DFT results

We ran DFT-PBEsol on K2Na2PoTe (P4/nmm) (2 + 2 superlattice) and found that its strong-absorption onset (α = 10 μm⁻¹) is 2.798 eV, its R(589 nm) is 19.94 %, its optical constant n at 589 nm is 2.585, its imaginary refractive index (589 nm) is 0.252, its optical constant n at 193 nm is 0.945 and its imaginary refractive index (193 nm) is 1.587.
We ran TASK on Cd2OTe (I-42d) and found that its strong-absorption onset (α = 10 μm⁻¹) is 2.584 eV, its R(589 nm) is 20.56 %, its optical constant n at 589 nm is 2.617, its imaginary refractive index (589 nm) is 0.308, its optical constant n at 193 nm is 2.157 and its imaginary refractive index (193 nm) is 1.304.
We ran HSE12s on Sc<sub>2</sub>AgCuS<sub>4</sub> (P222<sub>1</sub>, No. 17) (2 + 2 superlattice) and found that its strong-absorption onset (α = 10 μm⁻¹) is 3.398 eV, its R(589 nm) is 19.71 %, its optical constant n at 589 nm is 2.597, its imaginary refractive index (589 nm) is 0.000, its optical constant n at 193 nm is 2.135 and its imaginary refractive index (193 nm) is 1.220.
We ran DFT-PBEsol on Sc<sub>2</sub>C<sub>3</sub>N<sub>6</sub> (C2/m, No. 12) and found that its strong-absorption onset (α = 10 μm⁻¹) is 3.110 eV, its R(589 nm) is 25.56 %, its optical constant n at 589 nm is 3.034, its imaginary refractive index (589 nm) is 0.175, its optical constant n at 193 nm is 1.579 and its imaginary refractive index (193 nm) is 1.154.
We ran DD-r²SCANH on ZnSrPF (P4/nmm, No. 129) and found that its strong-absorption onset (α = 10 μm⁻¹) is 3.810 eV, its R(589 nm) is 20.29 %, its optical constant n at 589 nm is 2.639, its imaginary refractive index (589 nm) is 0.000, its optical constant n at 193 nm is 1.909 and its imaginary refractive index (193 nm) is 2.891.
We ran HSE03 on ZnMg<sub>3</sub>Se<sub>2</sub>S<sub>2</sub> (Cmm2, No. 35) (1 + 1 superlattice) and found that its strong-absorption onset (α = 10 μm⁻¹) is 4.448 eV, its R(589 nm) is 14.07 %, its optical constant n at 589 nm is 2.200, its imaginary refractive index (589 nm) is 0.000, its optical constant n at 193 nm is 2.749 and its imaginary refractive index (193 nm) is 1.531.
We ran DFT-HSE06 on B2AsP (P-4m2) (4 + 4 superlattice) and found that its strong-absorption onset (α = 10 μm⁻¹) is 4.275 eV, its R(589 nm) is 24.30 %, its optical constant n at 589 nm is 2.944, its imaginary refractive index (589 nm) is 0.001, its optical constant n at 193 nm is 4.768 and its imaginary refractive index (193 nm) is 1.837.
We ran mTASK on LiNbO3-type ZnGeO<sub>3</sub> and found that its strong-absorption onset (α = 10 μm⁻¹) is 5.016 eV, its R(589 nm) is 9.707 %, its optical constant n at 589 nm is 1.905, its imaginary refractive index (589 nm) is 0.000, its optical constant n at 193 nm is 2.103 and its imaginary refractive index (193 nm) is 0.271.
When HgBaO<sub>2</sub> (R-3m, No. 166) is calculated with RS-DDH, the strong-absorption onset (α = 10 μm⁻¹) is 5.280 eV, the R(589 nm) is 8.696 %, the optical constant n at 589 nm is 1.836, the imaginary refractive index (589 nm) is 0.000, the optical constant n at 193 nm is 2.281 and the imaginary refractive index (193 nm) is 0.478.
We ran DFT-HSE06 on SrPbH2O2ClBr (P3m1) (1 + 1 superlattice) and found that its strong-absorption onset (α = 10 μm⁻¹) is 5.192 eV, its R(589 nm) is 9.544 %, its optical constant n at 589 nm is 1.894, its imaginary refractive index (589 nm) is 0.000, its optical constant n at 193 nm is 1.935 and its imaginary refractive index (193 nm) is 1.071.
When CuBSeS (I2<sub>1</sub>2<sub>1</sub>2<sub>1</sub>, No. 24) (1 + 1 superlattice) is calculated with GW (G0W0@r²SCAN), the strong-absorption onset (α = 10 μm⁻¹) is 3.292 eV, the R(589 nm) is 25.68 %, the optical constant n at 589 nm is 3.054, the imaginary refractive index (589 nm) is 0.000, the optical constant n at 193 nm is 2.455 and the imaginary refractive index (193 nm) is 1.136.
When Al<sub>2</sub>YLaO<sub>6</sub> (P4/mmm, No. 123) (1 + 1 superlattice) is calculated with WC, the strong-absorption onset (α = 10 μm⁻¹) is 4.593 eV, the R(589 nm) is 15.10 %, the optical constant n at 589 nm is 2.271, the imaginary refractive index (589 nm) is 0.000, the optical constant n at 193 nm is 2.719 and the imaginary refractive index (193 nm) is 1.047.